Calculated properties

Ga2Al2SbAs3 [Cmm2, no. 35] by DFT-PBEsol => empirical Vickers hardness estimate 5.673 GPa, longitudinal wave velocity of the polycrystalline aggregate 5.004 km s⁻¹, polycrystalline transverse sound velocity 2.853 km s⁻¹, Debye temperature Θ_D from the average sound velocity 326.0 K
Ge7C [P-43m, no. 215] by DFT-PBE => empirical Vickers hardness estimate 7.114 GPa, longitudinal wave velocity of the polycrystalline aggregate 5.107 km s⁻¹, polycrystalline transverse sound velocity 2.999 km s⁻¹, Debye temperature Θ_D from the average sound velocity 360.9 K
Sn3Si5 [P-43m, no. 215] by DFT-PBEsol => empirical Vickers hardness estimate 6.337 GPa, longitudinal wave velocity of the polycrystalline aggregate 5.488 km s⁻¹, polycrystalline transverse sound velocity 3.192 km s⁻¹, Debye temperature Θ_D from the average sound velocity 360.5 K
Al4As3P [P-43m, no. 215] by PBE+D3(BJ) => empirical Vickers hardness estimate 6.523 GPa, longitudinal wave velocity of the polycrystalline aggregate 6.266 km s⁻¹, polycrystalline transverse sound velocity 3.565 km s⁻¹, Debye temperature Θ_D from the average sound velocity 419.8 K
InAlGaN3 [Cc] by DFT-PBEsol => empirical Vickers hardness estimate 13.57 GPa, longitudinal wave velocity of the polycrystalline aggregate 7.157 km s⁻¹, polycrystalline transverse sound velocity 3.957 km s⁻¹, Debye temperature Θ_D from the average sound velocity 569.7 K
Si5C3 [P-43m, no. 215] by DFT (LDA) => empirical Vickers hardness estimate 19.42 GPa, longitudinal wave velocity of the polycrystalline aggregate 10.68 km s⁻¹, polycrystalline transverse sound velocity 6.530 km s⁻¹, Debye temperature Θ_D from the average sound velocity 933.8 K
Al4As2PSb [Pm, no. 6] by DFT-PBE => empirical Vickers hardness estimate 5.697 GPa, longitudinal wave velocity of the polycrystalline aggregate 5.733 km s⁻¹, polycrystalline transverse sound velocity 3.287 km s⁻¹, Debye temperature Θ_D from the average sound velocity 374.8 K
Al3GaSb3As [Pm, no. 6] by DFT-PBEsol => empirical Vickers hardness estimate 4.628 GPa, longitudinal wave velocity of the polycrystalline aggregate 4.679 km s⁻¹, polycrystalline transverse sound velocity 2.619 km s⁻¹, Debye temperature Θ_D from the average sound velocity 287.7 K
Al2AsP [P21/m, no. 11] by DFT-PBE => empirical Vickers hardness estimate 5.871 GPa, longitudinal wave velocity of the polycrystalline aggregate 6.404 km s⁻¹, polycrystalline transverse sound velocity 3.668 km s⁻¹, Debye temperature Θ_D from the average sound velocity 426.9 K
Al2GaInSb4 [I-42m, no. 121] by DFT (LDA) => empirical Vickers hardness estimate 4.535 GPa, longitudinal wave velocity of the polycrystalline aggregate 4.287 km s⁻¹, polycrystalline transverse sound velocity 2.423 km s⁻¹, Debye temperature Θ_D from the average sound velocity 259.8 K
GaB3P4 [P-43m] by DFT-PBEsol => empirical Vickers hardness estimate 16.75 GPa, longitudinal wave velocity of the polycrystalline aggregate 9.101 km s⁻¹, polycrystalline transverse sound velocity 5.661 km s⁻¹, Debye temperature Θ_D from the average sound velocity 779.1 K
In3Al3SbP2As3 [P31m] by DFT-PBE => empirical Vickers hardness estimate 4.685 GPa, longitudinal wave velocity of the polycrystalline aggregate 4.766 km s⁻¹, polycrystalline transverse sound velocity 2.661 km s⁻¹, Debye temperature Θ_D from the average sound velocity 296.4 K